DFT results

With r2SCAN+rVV10, we obtain for the etch step (*Si)2(*SiBr)SiBr + Br2(g) → (*Si)2SiBr2 + *SiBr2 (Br2 breaking the Si-Si dimer bond) on dimer-reconstructed Si(100)-(2×1) surface with each dimer atom capped by one Br (1.18 nm² cell) (remark: not checked against measurements) an adsorption energy before reaction (negative if bound) of -0.25 eV.
With HSE06-D3(BJ)//r2SCAN+rVV10, we obtain for the ligand transfer O* + Hacac → O-H* + acac*, which hands acac to a top Al atom (originally bonded to 3 O) on bare α-Al2O3(0001) (1.37 nm² cell) (remark: not checked against measurements) an adsorption energy before reaction (negative if bound) of -2.15 eV and a reaction energy (from the separated reactants to the product) of -3.12 eV.
Calculations on the etch step (*O)3Hf(OH) + HCl(g) → (*O)3HfCl + H2O(g) (HCl replacing OH; Hf in place of the reacting Si atom) on α-cristobalite SiO2 cut along the (101) plane and hydroxylated to 4.9 Q³ Si–OH groups per nm² (1.63 nm² cell) with r2SCAN+rVV10 (remark: not checked against measurements; a lower adsorbed state, with the proton already passed, may exist) yield an adsorption energy before reaction (negative if bound) of -0.52 eV.
Calculations on the etch step NF3(g) → 3 F (each on 3 Ti) + N (on 3 Ti) (NF3 breaking its N-F bond) on clean Ti(0001) surface (1.19 nm² cell) with r2SCAN+rVV10 (remark: not checked against measurements; r2SCAN+rVV10's magnetism here may be an artefact) yield an adsorption energy before reaction (negative if bound) of -0.29 eV and a reaction energy (from the separated reactants to the product) of -17.82 eV.
Calculations on the reaction N-Hf(NEtMe)3* + N2H4 → N-Hf(NEtMe)2(NHNH2)* + HNEtMe (co-reactant's ligand exchange; following N-H* + Hf(NEtMe)4 → N-Hf(NEtMe)3* + HNEtMe; the grafted Hf is bonded to one NH and one NH2 of the surface) on β-Si3N4 (0001) surface with NH2 and NH densities of 6.0 and 6.0 nm⁻², respectively (1.50 nm² cell) with ωB97M-V//r2SCAN+rVV10 (remark: not checked against measurements) yield an adsorption energy before reaction (negative if bound) of -0.76 eV, a reaction energy (from the separated reactants to the separated products) of -0.11 eV, a reaction energy (from the separated reactants to the separated products, at the best site found) of -0.40 eV, a reaction energy (from the separated reactants to the adsorbed products, before desorption) of -0.31 eV and a desorption energy of the gaseous product of 0.21 eV.
Calculations on the reaction H2(g) + Cl* → H* + HCl(g) (exchange with a surface group; the two bonds swap partners) at a surface Si atom on Cl/Si(001)-(2×1) with one subsurface Ge atom under the active site (2.36 nm² cell) with ωB97M-V//r2SCAN+rVV10 (remark: not checked against measurements) yield an adsorption energy before reaction (negative if bound) of -0.04 eV, a reaction energy (from the separated reactants to the separated products) of 0.73 eV, a reaction energy (from the separated reactants to the adsorbed products, before desorption) of 0.59 eV and a desorption energy of the gaseous product of 0.14 eV.
Calculations on the reaction SiHCl3(g) → SiHCl2* + Cl* (dissociative adsorption; SiHCl2 goes to the Ge adatom and Cl to the Ge rest atom) at an adatom and the nearest rest atom (bare Ge and bare Ge) on clean germanium (111) surface with a 2×2 array of adatoms (1.66 nm² cell) with HSE06-D3(BJ)//r2SCAN+rVV10 (remark: not checked against measurements) yield an adsorption energy before reaction (negative if bound) of -0.64 eV and a reaction energy (from the separated reactants to the product) of -1.06 eV.
With RPBE//r2SCAN+rVV10, we obtain for the reaction SiH2Cl2(g) → SiHCl2* + H* (dissociative adsorption; SiHCl2 goes to the C atom and H to the Si atom) at an atom of a step's edge and a top atom bonded to it (bare Si and bare C) on otherwise H-covered 4H-SiC(000-1) with bilayer steps (2.62 nm² cell) (remark: not checked against measurements) an adsorption energy before reaction (negative if bound) of 0.23 eV and a reaction energy (from the separated reactants to the product) of -2.26 eV.